{"formula": "TiNbO4", "sg": "#7", "xc": "SCAN", "magnetization M [μB/atom]": 0.17}
{"formula": "AlZr6N4", "sg": "#63", "xc": "r²SCAN", "magnetization M [μB/atom]": 0.00}